| Crystal | System | Method | Remark | Result |
|---|---|---|---|---|
| ZrO₂ in the antipolar Pbca structure, dual-substituted on the cation sublattice with 6.25% Al and 3.12% W | zero external stress, random alloy modelled by one Zr₂₉Al₂WO₆₄ SQS | r2SCAN+rVV10 | - | effective coordination number of O 3.3; mean bond length of O 2.121 Å |
| reaction Ni(EtCp)2* + O* → Ni(EtCp)* + cyclo[C(CH2CH3)(O)CHCHCHCH]* on Ni(111) | - | optB88-vdW//rev-vdW-DF2 | this method puts whole depositions too far uphill | reaction energy (each species adsorbed separately) -0.77 eV |
| amorphous In-Ga-Zn oxide (In:Ga:Zn = 3:1:2) | In atom (bonded to 5 O; 3.23 Å from the defect) at an O vacancy holding two H (charge 0; as two H on metals; the missing O was bonded to 1 In and 2 Zn; nearest metals Zn at 2.0 Å, In at 2.0 Å, Zn at 2.3 Å, In at 3.2 Å and Ga at 3.5 Å) | LAK on r2SCAN geometries | such values missed their lab check, which had only other elements; a learned potential made the glass | quadrupole coupling C_Q of ¹¹⁵In -169 MHz |
| the reaction Cu(P(CH3)3)(acac)* → Cu(CH3C(O)CHC(CH2)O)(P(CH3)3)* + H* on Al-terminated θ-CuAl2(001) precovered with 5.5 CH3 per nm² | 1.83 nm² cell, acac: acetylacetonate | harmonic transition-state theory on r2SCAN+rVV10//rev-vdW-DF2 | the same calculation in rev-vdW-DF2 missed its lab check on clean surfaces' barriers; the surface itself rearranges; the layer rearranges into a higher form than its reference, and a lower one may exist; it may split as it lands; may be too fast, as any rise to the separated fragments isn't counted | log10 of the forward rate constant in s⁻¹ (200 °C) -1.3; log10 of the forward rate constant in s⁻¹ (300 °C) 1.2; log10 of the forward rate constant in s⁻¹ (400 °C) 3.0 |